First-principles data

compound & symmetry & case & theory & remark & result \\
\hline
TiGeSi$_2$O$_8$ & No. 6 & - & HSE06 & - & calculated electronic band gap 3.00 eV \\
KInI$_3$ & No. 148 & - & r2SCAN & - & θ$_D$^el 100.4 K \\
La$_2$Bi$_4$O$_9$ & No. 5 & - & PBEsol & - & hole effective mass m$_h$* harmonically averaged over directions 1.988 m_e \\
Rb$_2$MgCdF$_6$ & No. 225 & -1% biaxial strain in the (001) plane & r2SCAN & doubtful: two programs disagree under PBEsol & hole effective mass m$_h$* harmonically averaged over directions 7.344 m_e \\
InSc$_3$O$_6$ & No. 8 & on the lattice of InGa3O6 & r2SCAN & doubtful & electron effective mass m* 1.55 m_e \\
GaPbIO6 & P312 & - & PBEsol & - & calculated electronic band gap 1.55 eV \\
Ba2C3 & Pnnm & - & LDA & - & hole effective mass m$_h$* harmonically averaged over directions 0.852 m_e \\
Hf$_2$ZnAl & No. 38 & - & SOGGA & - & V/N 18.1 Å³ per atom \\